r2SCAN run on Ir4Cu2B3 in Amm2 (remark: metallic, and in good metals electrons carry most of the heat) finished: B/G = 2.50, longitudinal sound velocity vL = 5.18 km s⁻¹, shear wave velocity = 2.65 km s⁻¹, average sound velocity = 2.97 km s⁻¹, Debye temp. = 394 K, amorphous limit of the lattice thermal conductivity = 1.2 W/mK
r2SCAN+rVV10 run on LaAuSe in P4/nmm finished: B/G = 3.93, longitudinal sound velocity vL = 3.36 km s⁻¹, shear wave velocity = 1.47 km s⁻¹, average sound velocity = 1.66 km s⁻¹, Debye temp. = 168 K, amorphous limit of the lattice thermal conductivity = 0.41 W/mK
r2SCAN run on NbCoPd in Cmcm (remark: metallic, and in good metals electrons carry most of the heat) finished: B/G = 2.84, longitudinal sound velocity vL = 5.35 km s⁻¹, shear wave velocity = 2.62 km s⁻¹, average sound velocity = 2.94 km s⁻¹, Debye temp. = 360 K, amorphous limit of the lattice thermal conductivity = 0.99 W/mK
r2SCAN+rVV10 run on AgSb2Te4 in R-3m (remark: metallic, and in good metals electrons carry most of the heat) finished: B/G = 2.39, longitudinal sound velocity vL = 2.91 km s⁻¹, shear wave velocity = 1.51 km s⁻¹, average sound velocity = 1.69 km s⁻¹, Debye temp. = 162 K, amorphous limit of the lattice thermal conductivity = 0.34 W/mK
r2SCAN run on ThNi5 in P6/mmm (remark: metallic, and in good metals electrons carry most of the heat) finished: B/G = 2.44, longitudinal sound velocity vL = 5.02 km s⁻¹, shear wave velocity = 2.59 km s⁻¹, average sound velocity = 2.90 km s⁻¹, Debye temp. = 360 K, amorphous limit of the lattice thermal conductivity = 0.99 W/mK [lab value: Debye temperature = 365.5 K (Haucke compound, polycrystal, calorimetric, low-temperature calorimetry)]
r2SCAN+rVV10 run on LaAgSn2Te4 in P2/m finished: B/G = 2.42, longitudinal sound velocity vL = 3.38 km s⁻¹, shear wave velocity = 1.75 km s⁻¹, average sound velocity = 1.96 km s⁻¹, Debye temp. = 184 K, amorphous limit of the lattice thermal conductivity = 0.38 W/mK
r2SCAN+rVV10 run on NbCl5 in P21/c finished: B/G = 1.62, longitudinal sound velocity vL = 2.81 km s⁻¹, shear wave velocity = 1.63 km s⁻¹, average sound velocity = 1.81 km s⁻¹, Debye temp. = 182 K, amorphous limit of the lattice thermal conductivity = 0.38 W/mK
r2SCAN run on Y4MgZn in P4/mmm (remark: metallic, and in good metals electrons carry most of the heat) finished: B/G = 1.64, longitudinal sound velocity vL = 4.39 km s⁻¹, shear wave velocity = 2.55 km s⁻¹, average sound velocity = 2.83 km s⁻¹, Debye temp. = 277 K, amorphous limit of the lattice thermal conductivity = 0.57 W/mK
r2SCAN run on Ba2SiO4 (barium orthosilicate) in Pnma finished: B/G = 2.58, longitudinal sound velocity vL = 4.60 km s⁻¹, shear wave velocity = 2.32 km s⁻¹, average sound velocity = 2.61 km s⁻¹, Debye temp. = 292 K, amorphous limit of the lattice thermal conductivity = 0.73 W/mK
r2SCAN run on Sr2Rh4PtB4 in Fmmm (remark: metallic, and in good metals electrons carry most of the heat) finished: B/G = 1.88, longitudinal sound velocity vL = 5.75 km s⁻¹, shear wave velocity = 3.21 km s⁻¹, average sound velocity = 3.57 km s⁻¹, Debye temp. = 437 K, amorphous limit of the lattice thermal conductivity = 1.1 W/mK
r2SCAN run on Y2Cu3AgGa4 in P-4m2 (remark: metallic, and in good metals electrons carry most of the heat) finished: B/G = 2.73, longitudinal sound velocity vL = 4.57 km s⁻¹, shear wave velocity = 2.27 km s⁻¹, average sound velocity = 2.55 km s⁻¹, Debye temp. = 292 K, amorphous limit of the lattice thermal conductivity = 0.75 W/mK
r2SCAN run on Ba2P2O7 in Pnma finished: B/G = 2.08, longitudinal sound velocity vL = 4.85 km s⁻¹, shear wave velocity = 2.62 km s⁻¹, average sound velocity = 2.93 km s⁻¹, Debye temp. = 342 K, amorphous limit of the lattice thermal conductivity = 0.87 W/mK
r2SCAN+U run on Co2As2O5 in P-1 finished: B/G = 1.72, longitudinal sound velocity vL = 4.20 km s⁻¹, shear wave velocity = 2.40 km s⁻¹, average sound velocity = 2.67 km s⁻¹, Debye temp. = 334 K, amorphous limit of the lattice thermal conductivity = 0.89 W/mK
r2SCAN run on HoIrSi3 in I4mm (remark: metallic, and in good metals electrons carry most of the heat) finished: B/G = 2.19, longitudinal sound velocity vL = 5.11 km s⁻¹, shear wave velocity = 2.72 km s⁻¹, average sound velocity = 3.04 km s⁻¹, Debye temp. = 353 K, amorphous limit of the lattice thermal conductivity = 0.89 W/mK
r2SCAN run on ZnIn2O4 in Pnma finished: B/G = 2.77, longitudinal sound velocity vL = 5.12 km s⁻¹, shear wave velocity = 2.53 km s⁻¹, average sound velocity = 2.84 km s⁻¹, Debye temp. = 361 K, amorphous limit of the lattice thermal conductivity = 1.0 W/mK
r2SCAN run on YScW2C3 in Cm (remark: metallic, and in good metals electrons carry most of the heat) finished: B/G = 1.52, longitudinal sound velocity vL = 6.10 km s⁻¹, shear wave velocity = 3.61 km s⁻¹, average sound velocity = 4.00 km s⁻¹, Debye temp. = 495 K, amorphous limit of the lattice thermal conductivity = 1.3 W/mK
r2SCAN run on Mg3Rh2In in Cmmm (remark: metallic, and in good metals electrons carry most of the heat) finished: B/G = 3.38, longitudinal sound velocity vL = 4.52 km s⁻¹, shear wave velocity = 2.08 km s⁻¹, average sound velocity = 2.35 km s⁻¹, Debye temp. = 272 K, amorphous limit of the lattice thermal conductivity = 0.73 W/mK
r2SCAN run on Hf4Sb3 in I-43d (remark: metallic, and in good metals electrons carry most of the heat) finished: B/G = 1.85, longitudinal sound velocity vL = 4.15 km s⁻¹, shear wave velocity = 2.33 km s⁻¹, average sound velocity = 2.59 km s⁻¹, Debye temp. = 274 K, amorphous limit of the lattice thermal conductivity = 0.62 W/mK
r2SCAN run on BaMo2O5(SeO3)2 in Cmc2_1 finished: B/G = 1.93, longitudinal sound velocity vL = 4.52 km s⁻¹, shear wave velocity = 2.50 km s⁻¹, average sound velocity = 2.79 km s⁻¹, Debye temp. = 333 K, amorphous limit of the lattice thermal conductivity = 0.85 W/mK
r2SCAN run on RhPtAuIn in Pmmm (remark: metallic, and in good metals electrons carry most of the heat) finished: B/G = 3.38, longitudinal sound velocity vL = 4.11 km s⁻¹, shear wave velocity = 1.89 km s⁻¹, average sound velocity = 2.13 km s⁻¹, Debye temp. = 250 K, amorphous limit of the lattice thermal conductivity = 0.68 W/mK
r2SCAN run on Pd2InSi in Pmmn (remark: metallic, and in good metals electrons carry most of the heat) finished: B/G = 3.14, longitudinal sound velocity vL = 4.47 km s⁻¹, shear wave velocity = 2.11 km s⁻¹, average sound velocity = 2.38 km s⁻¹, Debye temp. = 273 K, amorphous limit of the lattice thermal conductivity = 0.72 W/mK
r2SCAN run on Mg7Sb in Fm-3m (remark: metallic, and in good metals electrons carry most of the heat) finished: B/G = 1.89, longitudinal sound velocity vL = 5.26 km s⁻¹, shear wave velocity = 2.93 km s⁻¹, average sound velocity = 3.26 km s⁻¹, Debye temp. = 343 K, amorphous limit of the lattice thermal conductivity = 0.77 W/mK
r2SCAN run on CrRu5Ga4 in P4/mmm (remark: metallic, and in good metals electrons carry most of the heat) finished: B/G = 2.04, longitudinal sound velocity vL = 6.02 km s⁻¹, shear wave velocity = 3.28 km s⁻¹, average sound velocity = 3.66 km s⁻¹, Debye temp. = 459 K, amorphous limit of the lattice thermal conductivity = 1.2 W/mK
r2SCAN+U run on Ca2TiVO6 in C2/m finished: B/G = 2.04, longitudinal sound velocity vL = 8.72 km s⁻¹, shear wave velocity = 4.75 km s⁻¹, average sound velocity = 5.29 km s⁻¹, Debye temp. = 708 K, amorphous limit of the lattice thermal conductivity = 2.0 W/mK